First-principles data

AgBaSe₃Y (#11) by r2SCAN+rVV10 → bulk modulus 47 GPa
ordered Hf₀.₅Ti₀.₅Pd₂Al (#187) by DFT-r2SCAN → bulk modulus 164 GPa
HfP2S8 (P-4n2) by r2SCAN+rVV10 → bulk modulus 18 GPa
Al₃Hf₂Zr₂ (#191) by DFT-r2SCAN → bulk modulus 119 GPa
Ca₃Sr₄Zn (#123) by DFT-r2SCAN → bulk modulus 16 GPa
Ga₂Li₃ (#166) by DFT-r2SCAN → bulk modulus 42 GPa
La₄Mg₂Y (#166) by DFT-r2SCAN → bulk modulus 33 GPa
Ba₃Bi₂O₁₆P₄ (#15) by DFT-r2SCAN → bulk modulus 60 GPa
CaIr₈Y₃ (#160) by DFT-r2SCAN → bulk modulus 205 GPa
Ca₂GeZn₂ (#12) by DFT-r2SCAN → bulk modulus 48 GPa
ScRh6Ir (Fm-3m) by DFT-r2SCAN → bulk modulus 258 GPa
Ga₂Ni₄Zn₃ (#12) by DFT-r2SCAN → bulk modulus 160 GPa